DFT results

| formula | space group | system | theory | remark | result |
|---|---|---|---|---|---|
| YScSi3Ge3 | C2/m | - | AM05 | - | electronic density of states near the Fermi level (within about 0.4 eV) 0.362 states/eV per atom |
| monoclinic Y2Ni2Cu3 | C2/m, No. 12 | neutral Cu antisite on the Y site, supercell of 28 atoms | HSE03 | - | electronic density of states near the Fermi level (within about 0.4 eV) 0.417 states/eV per atom |
| orthorhombic Zr3AlS | Cmcm, No. 63 | - | TM | - | electronic density of states near the Fermi level (within about 0.4 eV) 0.686 states/eV per atom |
| AlB2-type VB2 | P6/mmm, No. 191 | - | DFT-LDA | - | electronic density of states near the Fermi level (within about 0.4 eV) 0.405 states/eV per atom |
| tetragonal ZrVAg | P4/nmm, No. 129 | W on the vanadium site, sublattice concentration 1/8 | DFT-LDA | - | electronic density of states near the Fermi level (within about 0.4 eV) 0.884 states/eV per atom |
| rhombohedral MgPd4Sn2 | R-3m, No. 166 | Ni on the Pd site (5-fold site), sublattice concentration 1/16 | HSE06 hybrid DFT | - | electronic density of states near the Fermi level (within about 0.4 eV) 0.383 states/eV per atom |
| Y2Pd6B | Fm-3m | Co substituting for Pd, 1 in 24 | DFT (PBEsol) | - | electronic density of states near the Fermi level (within about 0.4 eV) 0.406 states/eV per atom |
| tetragonal Ti3MoRu2 | P4/mmm, No. 123 | Ag on the Ru site, sublattice concentration 1/8 | HSE06 hybrid DFT | - | electronic density of states near the Fermi level (within about 0.4 eV) 0.514 states/eV per atom |
| orthorhombic MnFePt2Ni4 | Pmm2, No. 25 | neutral Pt antisite on the Ni site (site 1 of 4), supercell of 32 atoms | r2SCAN meta-GGA | - | electronic density of states near the Fermi level (within about 0.4 eV) 0.494 states/eV per atom; spin polarization near the Fermi level -33.97 %; total spin magnetic moment of the cell 42.4 Bohr magnetons; highest spin magnetic moment among all atomic sites 3.915 Bohr magnetons |
| monoclinic Ti2NbMoSe8 | Cm, No. 8 | neutral Se vacancy (site 7 of 8), supercell of 24 atoms | rVV10 | doubtful: it relaxed to a cell whose proportions differ from the given one's by over 8% | electronic density of states near the Fermi level (within about 0.4 eV) 0.585 states/eV per atom; total spin magnetic moment of the cell 0.000 Bohr magnetons; highest spin magnetic moment among all atomic sites 0.000 Bohr magnetons |
| Ca4AuGa3 | Pmm2 | - | OFR2 | - | electronic density of states near the Fermi level (within about 0.4 eV) 0.647 states/eV per atom |
| orthorhombic Ru5CuAl6 | Immm, No. 71 | - | DFT (PBEsol) | - | electronic density of states near the Fermi level (within about 0.4 eV) 0.557 states/eV per atom |
| ScPdNi2 | P4/mmm | - | r2SCAN meta-GGA | - | electronic density of states near the Fermi level (within about 0.4 eV) 0.617 states/eV per atom; spin polarization near the Fermi level -59.06 %; highest spin magnetic moment among all atomic sites 0.374 Bohr magnetons |
| Co7Pd | P-6m2 | - | r2SCAN+rVV10 | - | electronic density of states near the Fermi level (within about 0.4 eV) 0.775 states/eV per atom; spin polarization near the Fermi level -68.13 %; highest spin magnetic moment among all atomic sites 1.967 Bohr magnetons |
| orthorhombic TaW2SnS8 | Imm2, No. 44 | - | HISS | - | electronic density of states near the Fermi level (within about 0.4 eV) 0.157 states/eV per atom |
| tetragonal Ta3Ti3In2 | I4mm, No. 107 | - | optB88-vdW | - | electronic density of states near the Fermi level (within about 0.4 eV) 1.033 states/eV per atom |